Computed values

| Crystal | Space group | Method | Formation energy [eV per atom] |
|---|---|---|---|
| monoclinic WMoVS₆ | Cm | rev-vdW-DF2 | -1.01 |
| orthorhombic WCr₂Si₆ | C222 | MACE-MPA-0 (machine-learned potential) | -0.32 |